DFT results

| formula | symmetry | system | functional | result |
|---|---|---|---|---|
| triclinic La2 Nb1 O8 Ta1 | P-1 | fixed Lu2TaNbO8 cell | B3PW91 | computed band gap 5.56 eV |
| orthorhombic Ge3 Si1 Sn4 | Pmm2 | - | PBEsol | density of states within about 0.2 eV of the Fermi level 0.122 states/eV per atom |